Relaxed structures from a DFT study of these cases:
- an O vacancy with added N near the interface of amorphous HfO2 on amorphous SiO2
- an O vacancy near the interface of amorphous HfO2 on amorphous SiO2

They can include metastable forms and reference structures, such as a clean host or a free molecule. Learned potentials proposed many of the starting structures, and made any amorphous part.

A periodic cell (Hf40NO149Si35, charge +3), relaxed in r2SCAN:
225
Lattice="11 0 0 0 11 0 0 0 24.3671" pbc="T T T"
Hf 8.014 7.472 0.062
Si 8.166 2.346 0.179
O 7.272 3.718 0.185
Hf 3.383 10.677 0.275
O 1.421 3.241 0.517
O 0.949 8.69 0.693
O 7.204 1.23 0.927
Hf 4.418 7.562 0.946
O 9.517 2.685 1.086
Hf 10.905 4.45 1.133
O 1.658 0.346 1.327
O 6.293 8.159 1.278
O 9.122 8.793 1.27
Hf 10.878 10.363 1.266
Hf 7.369 10.128 1.484
O 8.527 6.271 1.819
O 4.159 0.827 1.907
O 3.61 9.314 1.905
Hf 2.512 2.138 2.018
O 9.149 0.116 2.1
O 0.709 5.896 2.217
O 4.2 3.357 2.541
O 3.442 6.721 2.514
Hf 5.738 1.908 2.769
O 7.426 2.973 3.032
O 9.781 4.226 3.03
O 6.076 10.792 3.043
Hf 9.291 2.048 3.131
Hf 9.259 7.759 3.07
O 0.024 9.082 3.099
O 1.342 3.316 3.235
O 0.045 0.983 3.323
Hf 7.816 4.959 3.315
Hf 1.647 7.517 3.277
O 7.846 9.151 3.355
O 5.938 5.507 3.618
Hf 3.877 10.457 3.564
Hf 4.012 5.093 3.697
O 2.642 1.037 3.892
O 10.833 6.935 4.339
Hf 10.066 10.457 4.347
O 8.425 0.595 4.448
Hf 0.299 4.812 4.387
O 2.795 8.798 4.446
O 8.274 6.581 4.481
O 2.129 5.919 4.567
O 5.34 1.706 4.658
Hf 1.178 1.909 5
O 10.164 2.699 4.997
Hf 6.995 10.028 4.986
O 4.923 10.127 5.227
O 3.958 3.929 5.347
O 9.236 8.94 5.371
O 7.602 4.336 5.481
O 4.457 6.366 5.527
O 6.29 8.152 5.577
O 0.359 0.079 5.718
O 1.394 3.827 5.777
Hf 6.518 6.153 5.853
O 10.108 5.132 6.071
Hf 4.161 8.385 6.112
Hf 9.776 7.131 6.186
Hf 4.451 2.221 6.397
O 2.446 1.624 6.634
Hf 9.027 3.368 6.618
Hf 2.76 5.163 6.603
O 8.072 1.481 6.941
O 8.035 6.767 7.118
O 0.374 7.986 7.062
N 8.029 10.97 7.143
O 3.101 7.06 7.408
O 2.576 9.775 7.381
Hf 0.635 10.011 7.394
O 4.934 0.533 7.505
O 5.866 2.957 7.67
O 9.247 10.538 7.713
O 10.867 3.035 7.891
O 3.374 3.692 7.943
O 4.995 8.805 7.897
O 1.218 5.482 7.993
O 5.794 5.813 8.015
Hf 6.622 1.121 8.472
Hf 1.734 2.252 8.482
O 8.675 4.204 8.472
O 0.592 0.548 8.681
Hf 1.611 7.399 8.74
Hf 7.757 6.073 9.002
Hf 3.924 10.338 8.96
Hf 10.731 4.612 9.176
O 9.759 6.485 9.226
Hf 5.009 4.077 9.298
Hf 4.845 7.4 9.345
O 0.276 9.014 9.38
O 3.215 1.252 9.453
O 3.098 8.492 9.641
O 8.366 1.365 9.672
O 5.971 10.499 9.677
O 6.876 7.667 9.771
Hf 9.865 10.967 9.786
O 3.764 5.796 9.891
O 5.872 2.284 10.129
O 1.278 3.512 10.187
O 6.758 4.742 10.245
O 1.036 6.336 10.467
O 8.969 9.318 10.613
Hf 7.899 3.09 10.69
O 9.79 3.783 10.9
Hf 10.353 7.748 10.853
O 3.859 3.643 11.009
Hf 6.965 9.373 11.069
O 10.645 0.917 11.238
O 3.772 10.572 11.249
O 5.033 8.319 11.27
Hf 4.088 1.658 11.41
Hf 2.513 5.111 11.473
O 8.942 6.693 11.842
Hf 0.21 2.642 11.919
O 7.369 10.994 12.087
Si 4.112 9.305 12.204
O 2.265 1.875 12.313
O 7.732 2.552 12.516
O 0.293 8.047 12.516
O 5.351 1.533 12.877
O 1.024 4.379 12.911
Si 6.937 1.224 13.043
O 3.446 5.942 12.975
O 7.237 8.233 12.959
O 2.91 8.698 13.077
Si 8.381 7.081 13.298
O 5.24 9.764 13.318
O 0.277 1.96 13.791
Si 1.797 1.446 13.858
O 1.947 10.878 14.007
O 7.702 5.882 14.123
Si 0.039 7.697 14.077
Si 6.14 8.693 14.143
O 9.651 4.213 14.193
O 9.434 7.838 14.268
Si 0.237 4.632 14.382
Si 4.291 6.068 14.354
O 5.323 7.341 14.371
Si 2.295 9.384 14.433
O 7.393 0.915 14.549
O 0.444 6.215 14.525
O 5.047 4.645 14.559
O 2.785 2.194 14.863
O 0.94 8.695 14.951
Si 8.405 4.782 15.106
O 7.024 9.398 15.287
O 3.393 9.349 15.613
O 7.217 3.833 15.694
O 3.45 6.328 15.729
Si 7.63 10.877 15.743
O 0.719 3.96 15.758
Si 5.6 3.949 15.93
O 4.935 2.499 16.238
O 9.171 10.949 16.261
Si 3.387 2.046 16.364
O 9.162 5.452 16.368
O 0.278 1.508 16.803
O 3.082 0.564 16.908
O 6.753 0.323 17.007
Si 0.885 3.019 17.065
Si 3.344 9.995 17.104
O 5.093 4.883 17.173
Si 4.21 6.256 17.175
O 2.485 2.988 17.326
Si 10.007 0.706 17.44
O 5.313 7.424 17.404
Si 8.944 5.752 17.938
O 4.723 9.902 17.867
O 2.345 9.12 18.027
O 7.648 6.638 18.106
Si 6.165 10.445 18.205
O 9.156 1.842 18.26
O 3.115 6.522 18.339
O 0.143 3.563 18.403
O 10.216 6.551 18.519
Si 6.468 7.593 18.53
O 7.035 9.114 18.523
O 10.418 10.615 18.578
O 8.686 4.385 18.758
Si 9.697 3.168 19.035
Si 2.609 7.896 19.07
O 6.07 0.385 19.49
O 1.24 7.588 19.813
Si 10.692 7.226 19.895
O 5.961 7.166 20.018
Si 9.953 10.21 20.077
O 3.653 8.349 20.247
O 9.89 8.602 20.228
O 8.516 10.837 20.458
Si 7.114 0.601 20.672
O 9.763 2.959 20.662
O 7.295 2.186 20.835
O 10.509 6.155 21.121
Si 4.799 7.556 21.069
O 0.025 10.838 21.147
Si 8.471 2.929 21.636
O 4.122 6.243 21.744
O 6.406 0.043 22.006
O 7.929 4.385 22.094
O 5.478 8.523 22.223
Si 0.536 0.265 22.594
O 1.171 1.776 22.598
O 2.751 4.056 22.74
Si 10.703 6.497 22.683
O 5.33 4.151 22.807
O 1.097 7.388 22.756
Si 4.018 5.11 22.903
Si 6.166 9.797 22.949
O 8.695 2.085 23.035
O 1.789 10.185 23.021
Si 6.809 4.611 23.245
O 9.487 7.392 23.19
Si 2.17 2.73 23.453
Si 1.678 8.585 23.62
O 10.764 5.235 23.732
O 6.776 6.144 23.689
O 10.506 0.006 23.805
O 7.531 9.397 23.755
O 3.277 8.546 23.914
O 3.261 1.759 24.169
O 5.294 10.345 24.218
O 3.989 5.876 24.332

A periodic cell (Hf40NO149Si35, charge +2, net moment 1 μB), relaxed in r2SCAN:
225
Lattice="11 0 0 0 11 0 0 0 24.3671" pbc="T T T"
Hf 8.046 7.466 0.04
O 7.271 3.698 0.14
Si 8.196 2.348 0.179
Hf 3.436 10.687 0.279
O 1.466 3.224 0.526
O 0.997 8.721 0.71
O 7.258 1.205 0.916
Hf 4.447 7.573 0.972
O 9.53 2.71 1.088
Hf 10.936 4.411 1.18
O 9.153 8.781 1.246
O 1.742 0.355 1.301
O 6.336 8.142 1.295
Hf 10.96 10.415 1.334
Hf 7.409 10.111 1.494
O 8.546 6.246 1.769
O 4.197 0.834 1.908
O 3.654 9.317 1.919
Hf 2.543 2.139 2.046
O 9.177 0.101 2.142
O 0.66 5.952 2.229
O 4.236 3.348 2.545
O 3.449 6.71 2.513
Hf 5.791 1.865 2.778
O 7.397 3.043 2.934
Hf 9.351 7.713 3.004
O 6.09 10.721 3.011
O 9.792 4.244 3.068
O 0.06 9.075 3.078
O 0.112 1.013 3.211
Hf 9.256 2.024 3.181
O 1.365 3.368 3.215
Hf 7.826 4.974 3.274
Hf 1.658 7.536 3.284
O 8.019 9.184 3.389
O 5.941 5.521 3.647
Hf 3.948 10.461 3.586
Hf 4.014 5.073 3.693
O 2.673 1.035 3.899
Hf 9.928 10.487 4.231
O 8.223 0.672 4.429
Hf 0.298 4.832 4.411
O 8.31 6.599 4.446
O 10.858 6.97 4.381
O 2.84 8.794 4.453
O 5.308 1.673 4.645
O 2.132 5.916 4.567
Hf 1.152 1.877 4.957
O 10.149 2.656 5.02
Hf 7.109 9.996 5.061
O 3.939 3.906 5.342
O 4.975 10.109 5.255
O 7.611 4.317 5.45
O 4.435 6.318 5.543
O 9.15 9.013 5.526
O 0.28 0.08 5.642
O 6.263 8.085 5.565
O 1.381 3.809 5.776
Hf 6.498 6.108 5.824
O 10.091 5.137 6.077
Hf 4.193 8.359 6.083
Hf 9.723 7.172 6.162
Hf 4.421 2.196 6.377
O 2.413 1.602 6.622
Hf 9.027 3.383 6.61
Hf 2.747 5.159 6.597
O 8.059 1.485 6.973
O 8.005 6.714 7.105
O 0.329 7.999 7.061
N 8.024 10.997 7.152
Hf 0.52 10.037 7.326
O 3.099 7.067 7.407
O 2.474 9.777 7.434
O 4.895 0.53 7.519
O 5.833 2.947 7.657
O 9.233 10.568 7.754
O 10.856 3.059 7.901
O 3.343 3.686 7.942
O 4.959 8.822 7.894
O 1.199 5.513 7.981
O 5.759 5.799 8.022
Hf 6.589 1.116 8.477
Hf 1.704 2.245 8.456
O 8.655 4.193 8.486
O 0.551 0.555 8.657
Hf 1.586 7.448 8.697
Hf 3.855 10.336 8.941
Hf 7.726 6.058 8.992
Hf 10.726 4.637 9.172
O 9.718 6.486 9.243
Hf 4.986 4.073 9.286
Hf 4.819 7.405 9.332
O 0.223 9.032 9.389
O 3.176 1.255 9.46
O 8.338 1.349 9.691
O 3.076 8.487 9.658
O 5.945 10.496 9.682
O 6.851 7.663 9.761
Hf 9.86 10.953 9.799
O 3.759 5.793 9.896
O 5.846 2.281 10.124
O 1.269 3.532 10.187
O 6.737 4.731 10.245
O 1.021 6.354 10.442
O 8.943 9.311 10.63
Hf 7.897 3.089 10.674
Hf 10.338 7.744 10.848
O 9.781 3.789 10.902
O 3.84 3.643 11.009
Hf 6.94 9.373 11.055
O 10.641 0.925 11.242
O 5.016 8.315 11.275
O 3.745 10.573 11.251
Hf 4.08 1.657 11.396
Hf 2.5 5.122 11.448
Hf 0.207 2.653 11.901
O 8.935 6.69 11.865
O 7.348 10.978 12.105
Si 4.093 9.305 12.198
O 2.259 1.876 12.31
O 7.721 2.546 12.503
O 0.283 8.042 12.517
O 5.338 1.534 12.876
O 1.006 4.391 12.906
Si 6.925 1.224 13.039
O 3.429 5.94 12.972
O 7.22 8.236 12.964
O 2.89 8.701 13.075
Si 8.37 7.095 13.31
O 5.211 9.767 13.323
Si 1.783 1.451 13.847
O 0.269 1.978 13.785
O 1.916 10.882 14.012
Si 0.026 7.698 14.075
Si 6.121 8.7 14.139
O 9.633 4.218 14.202
O 7.695 5.906 14.158
Si 4.276 6.072 14.346
O 9.423 7.859 14.277
Si 0.223 4.632 14.374
O 5.305 7.347 14.373
Si 2.277 9.389 14.428
O 0.419 6.216 14.536
O 7.386 0.927 14.553
O 5.04 4.652 14.559
O 2.778 2.188 14.858
O 0.931 8.691 14.955
Si 8.4 4.795 15.123
O 7.003 9.409 15.286
O 3.38 9.358 15.607
O 7.211 3.846 15.707
O 0.71 3.954 15.748
O 3.44 6.328 15.728
Si 7.624 10.883 15.74
Si 5.592 3.955 15.928
O 4.929 2.503 16.232
O 9.166 10.94 16.266
Si 3.382 2.048 16.356
O 9.169 5.446 16.389
O 0.276 1.498 16.805
O 3.085 0.571 16.916
O 6.76 0.33 17.015
Si 0.877 3.014 17.053
Si 3.344 10.001 17.097
O 5.079 4.881 17.175
Si 4.204 6.259 17.171
O 2.478 2.99 17.317
Si 10.005 0.693 17.447
O 5.317 7.419 17.399
O 4.731 9.9 17.847
Si 8.948 5.746 17.959
O 2.348 9.129 18.027
O 7.651 6.633 18.113
Si 6.168 10.443 18.206
O 9.155 1.835 18.258
O 3.115 6.532 18.337
O 0.137 3.561 18.389
Si 6.468 7.587 18.529
O 7.035 9.108 18.518
O 10.216 6.539 18.556
O 10.421 10.611 18.594
O 8.682 4.375 18.77
Si 9.699 3.158 19.034
Si 2.617 7.906 19.071
O 6.069 0.371 19.498
O 1.251 7.6 19.817
Si 10.71 7.215 19.928
O 5.958 7.159 20.014
Si 9.963 10.204 20.1
O 3.668 8.364 20.237
O 9.906 8.594 20.253
O 8.512 10.813 20.455
Si 7.12 0.592 20.676
O 9.788 2.941 20.656
O 7.322 2.175 20.824
O 10.569 6.138 21.149
Si 4.804 7.566 21.071
O 0.017 10.844 21.177
Si 8.498 2.914 21.635
O 4.113 6.262 21.745
O 6.415 0.052 22.017
O 7.953 4.376 22.065
O 5.496 8.537 22.205
Si 0.559 0.266 22.622
O 1.204 1.775 22.6
Si 10.762 6.467 22.72
O 2.771 4.066 22.75
O 5.347 4.17 22.762
O 1.147 7.372 22.794
Si 4.035 5.123 22.905
O 8.727 2.077 23.03
Si 6.196 9.794 22.953
O 1.817 10.18 23.009
Si 6.829 4.609 23.214
O 9.537 7.365 23.194
Si 2.21 2.724 23.46
O 6.81 6.144 23.647
Si 1.714 8.594 23.639
O 7.566 9.379 23.73
O 10.814 5.206 23.767
O 10.552 0.024 23.851
O 3.318 8.556 23.922
O 3.322 1.753 24.135
O 5.351 10.329 24.239
O 4.033 5.887 24.333

A periodic cell (Hf40NO149Si35, charge +2, net moment 1 μB), relaxed in r2SCAN:
225
Lattice="11 0 0 0 11 0 0 0 24.3671" pbc="T T T"
O 7.196 3.816 0.137
Hf 8.006 7.465 0.115
Si 8.062 2.431 0.198
Hf 3.345 10.727 0.206
O 1.361 3.245 0.473
O 7.019 1.349 0.889
Hf 4.367 7.564 0.855
O 1.015 8.689 0.867
O 9.386 2.777 1.13
Hf 10.848 4.401 1.212
O 6.233 8.129 1.153
O 9.081 8.888 1.257
O 1.704 0.339 1.352
Hf 7.252 10.162 1.375
Hf 10.81 10.52 1.562
O 4.088 0.917 1.827
O 3.584 9.322 1.82
O 8.582 6.351 1.875
O 8.916 0.224 2.026
Hf 2.439 2.19 1.981
O 0.653 5.897 2.259
O 3.43 6.747 2.44
O 4.157 3.431 2.504
Hf 5.682 1.982 2.678
O 5.898 10.817 2.908
O 7.356 3.074 2.995
O 0.004 1.133 3.101
Hf 1.525 7.688 3.084
Hf 9.222 8.045 3.124
O 0.008 9.129 3.072
Hf 9.155 1.894 3.168
O 1.292 3.414 3.177
O 9.771 4.174 3.204
O 7.543 9.056 3.179
Hf 7.874 5.035 3.322
Hf 3.711 10.483 3.433
Hf 4.011 5.19 3.651
O 5.962 5.564 3.673
O 2.583 1.116 3.848
Hf 0.352 4.999 4.319
O 10.831 7.089 4.342
O 2.683 8.789 4.369
O 8.061 0.602 4.471
O 2.159 5.971 4.541
O 8.278 6.692 4.517
O 5.31 1.725 4.594
Hf 6.705 10.006 4.714
Hf 1.095 1.916 4.909
O 4.693 10.111 5.085
O 9.968 2.291 5.184
O 3.911 3.915 5.29
O 8.998 9.202 5.431
O 7.605 4.4 5.511
O 6.123 8.152 5.491
O 4.426 6.314 5.559
O 1.296 3.821 5.697
O 0.34 0.143 5.794
Hf 6.511 6.213 5.817
Hf 9.318 0.271 6.02
O 10.145 5.268 6.024
Hf 9.732 7.342 6.117
Hf 4.07 8.383 6.059
Hf 4.447 2.279 6.276
Hf 2.723 5.171 6.536
O 2.499 1.647 6.565
Hf 9.079 3.575 6.611
N 6.504 10.793 6.863
O 8.326 1.712 7.109
O 8.053 6.805 7.124
O 0.398 8.031 7.085
O 5.264 0.337 7.23
O 2.788 9.797 7.315
O 3.079 7.048 7.39
Hf 0.812 10.026 7.386
O 5.857 2.857 7.665
O 9.724 10.416 7.808
O 3.419 3.739 7.902
O 5.049 8.729 7.88
O 0.018 3.022 7.952
O 1.235 5.468 7.987
O 5.842 5.78 8.043
Hf 6.855 1.177 8.471
Hf 1.865 2.243 8.453
O 8.779 4.207 8.527
O 0.917 0.484 8.789
Hf 1.632 7.35 8.76
Hf 7.839 6.071 8.994
Hf 4.03 10.235 8.966
Hf 10.837 4.587 9.229
O 3.548 1.253 9.281
Hf 5.083 4.051 9.26
O 9.83 6.465 9.275
Hf 4.919 7.344 9.328
O 0.427 8.952 9.497
O 3.161 8.462 9.626
O 6.085 10.514 9.63
O 8.502 1.3 9.737
O 6.946 7.647 9.78
Hf 10.064 10.874 9.801
O 3.81 5.771 9.902
O 6.022 2.287 10.129
O 1.406 3.477 10.222
O 6.84 4.725 10.237
O 1.093 6.245 10.483
O 9.066 9.287 10.642
Hf 7.995 3.081 10.718
O 9.897 3.734 10.942
Hf 10.425 7.694 10.888
O 3.966 3.608 10.981
Hf 7.053 9.367 11.035
O 5.106 8.337 11.234
O 3.822 10.556 11.213
O 10.828 0.856 11.256
Hf 4.224 1.63 11.345
Hf 2.591 5.054 11.47
Hf 0.33 2.595 11.917
O 8.992 6.65 11.87
O 7.426 10.955 12.112
Si 4.169 9.293 12.182
O 2.409 1.861 12.302
O 7.814 2.524 12.539
O 0.392 7.924 12.546
O 5.429 1.511 12.858
O 1.081 4.351 12.952
O 3.518 5.896 12.975
O 7.289 8.213 12.952
O 2.967 8.666 13.042
Si 7.013 1.198 13.054
Si 8.43 7.061 13.314
O 5.274 9.746 13.319
Si 1.926 1.427 13.84
O 0.399 1.917 13.79
O 2.079 10.858 13.994
Si 0.103 7.636 14.108
Si 6.183 8.67 14.127
O 9.69 4.188 14.241
O 7.749 5.873 14.156
O 9.497 7.817 14.274
Si 0.285 4.584 14.417
Si 4.347 6.038 14.358
O 5.371 7.317 14.36
Si 2.365 9.349 14.407
O 7.457 0.889 14.566
O 5.104 4.619 14.588
O 0.488 6.168 14.614
O 2.875 2.197 14.866
O 1.002 8.68 14.934
Si 8.449 4.776 15.145
O 7.066 9.365 15.28
O 3.451 9.292 15.599
O 7.261 3.83 15.742
O 3.491 6.305 15.721
O 0.744 3.886 15.792
Si 7.659 10.84 15.759
Si 5.641 3.934 15.97
O 4.982 2.482 16.287
O 9.183 10.892 16.325
Si 3.434 2.022 16.378
O 9.191 5.464 16.404
O 3.122 0.524 16.867
O 0.298 1.438 16.862
O 6.737 0.283 16.989
Si 0.905 2.952 17.104
Si 3.361 9.955 17.081
O 5.103 4.865 17.202
Si 4.227 6.244 17.179
O 2.508 2.926 17.356
O 5.345 7.397 17.4
Si 10.018 0.652 17.506
O 4.719 9.855 17.878
Si 8.963 5.733 17.979
O 2.323 9.102 17.983
O 7.671 6.622 18.162
Si 6.156 10.422 18.204
O 9.158 1.806 18.288
O 3.113 6.525 18.321
O 0.158 3.506 18.437
O 7.035 9.099 18.533
O 10.236 6.507 18.584
Si 6.476 7.575 18.55
O 10.415 10.586 18.671
O 8.695 4.346 18.759
Si 9.701 3.131 19.063
Si 2.593 7.898 19.051
O 6.043 0.395 19.46
O 1.24 7.595 19.824
O 5.936 7.154 20.024
Si 10.703 7.196 19.959
O 3.651 8.381 20.195
Si 9.901 10.169 20.158
O 9.868 8.556 20.277
O 8.437 10.774 20.461
Si 7.063 0.586 20.67
O 9.742 2.936 20.689
O 7.279 2.165 20.829
Si 4.754 7.563 21.051
O 10.558 6.125 21.184
O 10.886 10.803 21.29
Si 8.433 2.928 21.648
O 4.028 6.256 21.678
O 6.313 0.036 21.98
O 7.886 4.4 22.036
O 5.418 8.522 22.207
O 1.047 1.783 22.595
Si 0.412 0.271 22.728
O 2.678 4.057 22.668
O 5.287 4.199 22.713
Si 3.945 5.113 22.833
Si 10.668 6.484 22.758
O 1.028 7.411 22.872
Si 6.131 9.78 22.932
O 8.625 2.12 23.067
O 1.685 10.199 23.102
Si 6.758 4.676 23.174
O 9.427 7.38 23.179
Si 2.084 2.74 23.396
O 6.752 6.21 23.604
Si 1.613 8.608 23.735
O 7.515 9.394 23.697
O 10.704 5.232 23.818
O 3.238 8.581 23.845
O 10.468 0.054 23.995
O 3.202 1.768 24.053
O 5.298 10.344 24.227
O 3.918 5.867 24.26

A periodic cell (Hf40NO149Si35, charge +2, net moment 1 μB), relaxed in r2SCAN:
225
Lattice="11 0 0 0 11 0 0 0 24.3671" pbc="T T T"
Hf 8.008 7.49 0.076
Si 8.177 2.357 0.188
O 7.284 3.731 0.179
Hf 3.361 10.685 0.292
O 1.417 3.253 0.511
O 0.933 8.712 0.682
O 7.207 1.236 0.908
Hf 4.408 7.577 0.966
O 9.517 2.687 1.105
Hf 10.902 4.457 1.152
O 1.625 0.373 1.307
O 6.284 8.171 1.29
O 9.123 8.816 1.265
Hf 10.857 10.379 1.266
Hf 7.365 10.145 1.516
O 8.522 6.291 1.812
O 4.13 0.838 1.904
O 3.594 9.329 1.924
Hf 2.494 2.149 2.026
O 9.139 0.138 2.134
O 0.703 5.915 2.214
O 4.183 3.365 2.524
O 3.432 6.728 2.517
Hf 5.726 1.905 2.752
O 7.404 2.983 3.036
O 9.767 4.25 3.028
O 6.057 10.806 2.992
Hf 9.273 7.763 3.068
O 0.033 9.107 3.081
Hf 9.265 2.074 3.177
O 1.327 3.334 3.22
O 0.027 1.006 3.335
Hf 7.802 4.981 3.333
Hf 1.646 7.547 3.29
O 7.892 9.184 3.377
O 5.918 5.518 3.588
Hf 3.91 10.482 3.587
Hf 4 5.092 3.697
O 2.613 1.03 3.888
O 10.848 6.977 4.33
Hf 10.024 10.466 4.324
Hf 0.294 4.84 4.384
O 8.411 0.606 4.518
O 8.287 6.61 4.472
O 2.804 8.804 4.46
O 5.251 1.671 4.616
O 2.124 5.931 4.569
Hf 1.147 1.909 4.993
O 10.166 2.74 4.991
Hf 7.03 9.936 5.109
O 4.953 10.098 5.24
O 3.924 3.908 5.331
O 7.616 4.39 5.442
O 9.255 8.946 5.376
O 4.445 6.316 5.544
O 6.264 8.077 5.548
O 0.328 0.057 5.714
O 1.384 3.824 5.767
Hf 6.516 6.108 5.889
O 10.171 5.217 6.059
Hf 4.172 8.357 6.113
Hf 9.789 7.165 6.204
Hf 4.407 2.201 6.38
O 2.405 1.595 6.632
Hf 2.744 5.152 6.599
Hf 9.066 3.418 6.655
O 8.038 1.865 7.008
O 0.438 7.975 7.048
O 8.044 6.755 7.128
N 7.702 10.385 7.181
O 2.688 9.774 7.323
Hf 0.779 9.973 7.333
O 3.111 7.044 7.415
O 4.94 0.542 7.497
O 5.77 2.983 7.634
O 8.892 10.225 7.804
O 10.889 3.075 7.923
O 3.314 3.672 7.946
O 5.035 8.764 7.893
O 1.223 5.481 8.015
O 5.805 5.807 8.023
Hf 6.74 1.112 8.305
O 0.493 0.535 8.542
Hf 1.72 2.246 8.476
O 8.717 4.248 8.547
Hf 1.64 7.371 8.767
Hf 7.776 6.078 9.015
Hf 4.022 10.345 8.955
Hf 10.746 4.634 9.226
O 9.78 6.523 9.236
Hf 5.017 4.053 9.267
O 3.166 1.202 9.45
Hf 4.855 7.387 9.356
O 0.324 9.008 9.357
O 3.126 8.504 9.626
O 8.37 1.336 9.668
O 6.008 10.489 9.665
Hf 9.856 10.936 9.691
O 6.885 7.658 9.794
O 3.739 5.796 9.886
O 5.875 2.267 10.072
O 1.294 3.5 10.21
O 6.749 4.734 10.238
O 1.037 6.312 10.491
Hf 7.897 3.072 10.646
O 8.999 9.319 10.628
O 9.799 3.75 10.925
Hf 10.372 7.772 10.851
O 3.869 3.628 10.994
Hf 6.985 9.38 11.041
O 10.667 0.881 11.147
O 5.051 8.315 11.284
O 3.813 10.57 11.257
Hf 4.125 1.65 11.374
Hf 2.518 5.079 11.466
O 8.974 6.692 11.846
Hf 0.219 2.586 11.891
O 7.364 10.972 12.113
Si 4.134 9.304 12.212
O 2.294 1.847 12.302
O 7.739 2.54 12.484
O 0.317 8.056 12.518
O 5.358 1.541 12.872
O 1.023 4.337 12.908
Si 6.943 1.225 13.033
O 3.449 5.923 12.973
O 7.25 8.227 12.957
O 2.928 8.687 13.079
Si 8.398 7.083 13.294
O 5.237 9.761 13.35
Si 1.82 1.427 13.839
O 0.288 1.907 13.767
O 1.981 10.863 14.03
O 7.719 5.884 14.123
Si 0.056 7.686 14.069
Si 6.155 8.683 14.138
O 9.649 4.191 14.206
Si 4.298 6.062 14.344
O 9.452 7.837 14.269
Si 0.238 4.609 14.364
O 5.338 7.329 14.371
Si 2.318 9.364 14.439
O 7.394 0.929 14.55
O 0.444 6.195 14.505
O 5.054 4.639 14.56
O 2.785 2.195 14.857
O 0.965 8.668 14.958
Si 8.411 4.782 15.108
O 7.039 9.392 15.284
O 3.409 9.325 15.629
O 7.221 3.839 15.704
O 0.72 3.946 15.747
O 3.456 6.325 15.72
Si 7.624 10.879 15.732
Si 5.603 3.95 15.932
O 4.934 2.502 16.242
O 9.16 10.951 16.266
Si 3.386 2.042 16.354
O 9.164 5.458 16.371
O 0.274 1.501 16.805
O 3.09 0.557 16.896
O 6.732 0.317 16.991
Si 0.883 3.012 17.056
Si 3.347 9.99 17.109
O 5.096 4.888 17.174
Si 4.213 6.261 17.166
O 2.482 2.976 17.324
Si 10.001 0.703 17.442
O 5.315 7.431 17.398
Si 8.941 5.754 17.94
O 4.713 9.906 17.901
O 2.337 9.123 18.032
O 7.646 6.64 18.111
Si 6.163 10.45 18.206
O 9.154 1.841 18.264
O 3.117 6.527 18.329
O 0.14 3.562 18.393
O 10.211 6.551 18.529
Si 6.465 7.598 18.529
O 7.034 9.118 18.522
O 10.414 10.611 18.576
O 8.682 4.383 18.754
Si 9.697 3.169 19.033
Si 2.606 7.895 19.07
O 6.089 0.404 19.48
O 1.24 7.575 19.811
Si 10.69 7.222 19.906
O 5.953 7.17 20.014
Si 9.958 10.214 20.081
O 3.647 8.348 20.246
O 9.898 8.605 20.233
O 8.519 10.835 20.461
Si 7.121 0.605 20.675
O 9.769 2.968 20.66
O 7.308 2.189 20.841
O 10.503 6.157 21.132
Si 4.795 7.561 21.073
O 0.031 10.852 21.139
Si 8.481 2.939 21.642
O 4.121 6.244 21.743
O 6.401 0.044 21.998
O 7.93 4.396 22.084
O 5.472 8.532 22.215
Si 0.533 0.275 22.595
O 1.165 1.787 22.594
O 2.756 4.064 22.742
Si 10.692 6.504 22.698
O 5.336 4.162 22.809
O 1.088 7.395 22.755
Si 4.021 5.118 22.911
O 8.715 2.105 23.04
Si 6.152 9.806 22.954
O 1.783 10.191 23.01
Si 6.817 4.625 23.245
O 9.477 7.407 23.19
Si 2.167 2.738 23.456
Si 1.668 8.595 23.619
O 10.751 5.243 23.743
O 6.784 6.159 23.676
O 10.492 0.011 23.792
O 7.511 9.409 23.763
O 3.263 8.55 23.925
O 3.258 1.762 24.157
O 5.259 10.359 24.196
O 3.997 5.891 24.334
